{"compound": "an extra Y atom in amorphous ZrO2", "system": "Fermi level at mid-gap", "method": "r²SCAN+rVV10 on r²SCAN geometries", "remark": "not checked against measurements; a learned potential made the glass", "stable charge state q [e]": 3}
{"compound": "AlN", "space_group": "P6_3mc", "system": "Al-site Ti at a c-type TSD, Burgers vector [0001], line along [0001], lowest core structure found, one defect per 10.0 Å of line", "method": "HSE06 on r²SCAN geometries", "remark": "not checked against measurements", "ground-state charge of the core-segregated defect with E_F at the middle of the band gap [e]": 0.00, "equilibrium charge state q in the bulk for E_F = E_VBM + E_g/2 [e]": 1, "ε(+1/0) − E_VBM,bulk at the core [eV]": 2.71, "ε(0/-1) − E_VBM,bulk at the core [eV]": 3.49, "ε(-1/-2) − E_VBM,bulk at the core [eV]": 3.77, "Fermi level above the bulk VBM at which the defect in the bulk changes between charge states +1 and 0 [eV]": 3.54}
{"compound": "an extra K atom in amorphous HfO2", "system": "Fermi level at mid-gap", "method": "r²SCAN+rVV10 on r²SCAN geometries", "remark": "not checked against measurements; a learned potential made the glass", "stable charge state q [e]": 1}
{"compound": "low-density amorphous SiO2 with a single La interstitial", "system": "Fermi level at mid-gap", "method": "PBEsol on r²SCAN geometries", "remark": "not checked against measurements; the glass is a bond-switching model; a higher charge may be more stable", "stable charge state q [e]": 1}
{"compound": "an extra Ir atom in amorphous Si2N2O", "system": "Fermi level at mid-gap", "method": "PBEsol on r²SCAN geometries", "remark": "not checked against measurements; a learned potential made the glass; no lower charge was tried; the guest binds to a flaw of the glass in some cells", "stable charge state q [e]": -1}
{"compound": "extra Y atom in H-free amorphous silicon oxycarbide with 9% C", "system": "Fermi level at mid-gap", "method": "HSE06 on r²SCAN geometries", "remark": "not checked against measurements; the glass is a bond-switching model", "stable charge state q [e]": 1}
{"compound": "AlSb", "space_group": "F-43m", "system": "Mg_Al at the Al core of the 30° Shockley partial dislocation, Burgers vector 1/6⟨112⟩, line along ⟨110⟩, glide plane (111), core structure: glide set, with its core atoms paired along the line, one defect per 17.5 Å of line", "method": "HSE06 on r²SCAN geometries", "remark": "not checked against measurements", "ground-state charge of the core-segregated defect with E_F at the middle of the band gap [e]": -1, "equilibrium charge state q in the bulk for E_F = E_VBM + E_g/2 [e]": -1}
{"compound": "Sc interstitial in a-La2O3", "system": "Fermi level at mid-gap", "method": "HSE06 on r²SCAN geometries", "remark": "not checked against measurements; a learned potential made the glass; this method may prefer other sites", "stable charge state q [e]": 3}
{"compound": "Au interstitial in a-HfSiO4", "system": "Fermi level at mid-gap", "method": "PBEsol on r²SCAN geometries", "remark": "not checked against measurements; a learned potential made the glass", "stable charge state q [e]": 1}
{"compound": "AlAs", "space_group": "F-43m", "system": "B_Al at the Al core of the perfect 60° dislocation, Burgers vector 1/2⟨110⟩, line along ⟨110⟩, glide plane (111), core structure: glide set, with a 5/7 ring and a single period, one defect per 16.1 Å of line", "method": "HSE06 on r²SCAN geometries", "remark": "not checked against measurements", "ground-state charge of the core-segregated defect with E_F at the middle of the band gap [e]": 0.00, "equilibrium charge state q in the bulk for E_F = E_VBM + E_g/2 [e]": 0.00, "ε(0/-1) − E_VBM,bulk at the core [eV]": 1.43}
{"compound": "Li interstitial in a-HfAl2O5", "system": "Fermi level at mid-gap", "method": "r²SCAN", "remark": "not checked against measurements; a learned potential made the glass", "stable charge state q [e]": 1}
{"compound": "Be_i in a-SiN:H ([H] = 20 at.%)", "system": "Fermi level at mid-gap", "method": "DD-PBE0 on r²SCAN geometries", "remark": "not checked against measurements; the glass is a bond-switching model; no lower charge was tried; the guest binds to a flaw of the glass in some cells", "stable charge state q [e]": 0.00}
{"compound": "InP", "space_group": "F-43m", "system": "Fe on In's site at the In core of the 30° Shockley partial, Burgers vector 1/6⟨112⟩, line along ⟨110⟩, glide plane (111), core structure: glide set, with its core atoms paired along the line, one defect per 16.7 Å of line", "method": "HSE06 on r²SCAN geometries", "remark": "not checked against measurements", "thermodynamically stable defect charge state at the core, E_F at 65% of the band gap above the VBM [e]": 1, "equilibrium charge state q in the bulk for E_F = E_VBM + 65% of E_g [e]": -1, "Fermi level above the bulk VBM at which the defect in the bulk changes between charge states 0 and -1 [eV]": 0.62}
{"compound": "SiC", "space_group": "P6_3mc", "system": "Nb_Si at the C-core 30° Shockley partial in the basal plane, 4H polytype, Burgers vector 1/3⟨1-100⟩, line along ⟨11-20⟩, glide plane (0001), core structure: glide set, with its core atoms paired along the line, one defect per 12.3 Å of line", "method": "HSE06 on r²SCAN geometries", "remark": "not checked against measurements", "ground-state charge of the core-segregated defect with E_F at the middle of the band gap [e]": -1, "equilibrium charge state q in the bulk for E_F = E_VBM + E_g/2 [e]": 1, "ε(+1/-1) − E_VBM,bulk at the core [eV]": 1.49, "Fermi level above the bulk VBM at which the defect in the bulk changes between charge states +1 and 0 [eV]": 2.09, "Fermi level above the bulk VBM at which the defect in the bulk changes between charge states 0 and -1 [eV]": 2.82}
{"compound": "an extra Co atom in amorphous Zn2SiO4", "system": "Fermi level at mid-gap", "method": "PBEsol on r²SCAN geometries", "remark": "not checked against measurements; a learned potential made the glass", "stable charge state q [e]": 2}
{"compound": "GaN", "space_group": "P6_3mc", "system": "S_N at a perfect a-type screw dislocation in the basal plane, Burgers vector 1/3⟨11-20⟩, line along ⟨11-20⟩, core structure: shuffle set, in the middle of a six-membered ring, one defect per 12.7 Å of line", "method": "HSE06 on r²SCAN geometries", "remark": "not checked against measurements", "ground-state charge of the core-segregated defect with E_F at the middle of the band gap [e]": 1, "equilibrium charge state q in the bulk for E_F = E_VBM + E_g/2 [e]": 1}
{"compound": "extra Ir atom in organosilicate low-k glass (SiCOH) with one methyl group bonded to each Si", "system": "Fermi level at mid-gap", "method": "DD-PBE0 on r²SCAN geometries", "remark": "not checked against measurements; the glass is a bond-switching model", "stable charge state q [e]": 0.00}
{"compound": "an extra Co atom in amorphous La2O3", "system": "Fermi level at mid-gap", "method": "r²SCAN", "remark": "not checked against measurements; a learned potential made the glass", "stable charge state q [e]": 1}
{"compound": "an extra Pd atom in amorphous InGaZnO4", "system": "Fermi level at mid-gap", "method": "HSE06 on r²SCAN geometries", "remark": "not checked against measurements; a learned potential made the glass", "stable charge state q [e]": 2}
{"compound": "CdTe", "space_group": "F-43m", "system": "interstitial Cu at the full screw dislocation core, Burgers vector 1/2⟨110⟩, line along ⟨110⟩, core structure: shuffle set, in the middle of a six-membered ring, one defect per 18.5 Å of line", "method": "HSE06 on r²SCAN geometries", "remark": "not checked against measurements", "ground-state charge of the core-segregated defect with E_F at the middle of the band gap [e]": 1, "equilibrium charge state q in the bulk for E_F = E_VBM + E_g/2 [e]": 1}
{"compound": "extra Sc atom in organosilicate low-k glass (SiCOH) with one methyl group bonded to each Si", "system": "Fermi level at mid-gap", "method": "DD-PBE0 on r²SCAN geometries", "remark": "not checked against measurements; the glass is a bond-switching model; a higher charge may be more stable", "stable charge state q [e]": 1}
{"compound": "Cd interstitial in a-Si3N4", "system": "Fermi level at mid-gap", "method": "r²SCAN+rVV10 on r²SCAN geometries", "remark": "not checked against measurements; a learned potential made the glass; no lower charge was tried; the guest binds to a flaw of the glass in some cells", "stable charge state q [e]": 0.00}